Simulation summary

According to PBEsol, WTi3Si2Ge2 (Pm) (-1.2% biaxial strain in the (001) plane) (remark: doubtful: the average over energy may be far from the value at the Fermi level itself, and can even change the other way) has a DOS within ~0.2 eV of E_F of 0.492 states/eV per atom.
According to PBEsol, orthorhombic InCuPI (I2₁2₁2₁) ((100) biaxial strain, ε = +1.5%) has a length of lattice vector a of 5.635 Å, a cell parameter along the b axis of 6.100 Å, a c-axis length of 12.37 Å, a crystal density of 5.253 g cm⁻³, an average nearest-neighbor distance ⟨d_NN⟩ of 2.426 Å and a shortest I–neighbor distance in the first coordination shell of 2.743 Å.
According to LDA, rhombohedral ordered PbS₀.₇₅Se₀.₂₅ (R3̄m) (-0.8% axial strain in the [0001] direction) has a mean atomic volume of 25.0 Å³/atom.
At the PBE level, monoclinic Tl₃AsSe₂S (Cm) (+0.8% axial strain in the [001] direction) shows a mean atomic volume of 31.2 Å³/atom.
According to LDA, AuAgGa4 (Pmn21) (remark: doubtful: the average over energy may be far from the value at the Fermi level itself, and can even change the other way) has a DOS within ~0.4 eV of E_F of 0.332 states/eV per atom.
At the optB88-vdW level, SrCd2As2 (P-3m1) (+1% uniaxial strain along [1-100]) (remark: doubtful: the differences between the cells may be largely numerical noise or rounding) shows a frequency of the lowest Γ-point optical mode (negative values denote imaginary frequencies) of 58.23 cm⁻¹.
At the PBEsol level, trigonal Ni₂Co₄FeMn (P3m1) (ε_biax = +2% in the (0001) plane, all other strains zero) shows an average nearest-neighbor distance ⟨d_NN⟩ of 2.436 Å, a shortest Mn–neighbor distance in the first coordination shell of 2.389 Å and a d_max from Mn to its first coordination shell of 2.502 Å.
According to PBE, tetragonal AuHf₂ (I4/mmm) (ε_biax = +4.5% in the (001) plane, all other strains zero) (remark: without LO-TO splitting) has a highest Γ-point phonon frequency of 142 cm⁻¹.